First-principles data

MgIrGa (I212121), (101) surface by RPA, on RPBE's structures => adsorption energy of CO in the random phase approximation -1.31 eV
Ba3MgTa2O9 (P-3m1), (10-12) surface by r²SCAN (remark: may be polar) => surface energy γ 1.59 J/m²
YCoNi (Imma) by r²SCAN => density 7.45 g cm⁻³, ΔE vs. competing phases 60 meV/atom, cohesion energy 4.69 eV atom⁻¹, total density of states (TDOS) at EF 0.72 per eV per atom
KCu4S4 (P-3m1), (11-20) face by r²SCAN => surface energy γ 0.40 J/m²
Ga4GeC4 (P63mc) by r²SCAN => density 6.01 g cm⁻³, ΔE vs. competing phases 463 meV/atom, cohesion energy 4.61 eV atom⁻¹
NiSi64 (R-3m), C at an interstitial site (C_i) by r²SCAN (remark: with the framework broken) => single-atom carbon binding energy in the host -2.80 eV
Ba3Sc2O5F2 (I4/mmm) by r²SCAN => bulk modulus B 100 GPa
Y7Ag3 (P63mc), (11-21) face by r²SCAN => surface energy γ 1.07 J/m²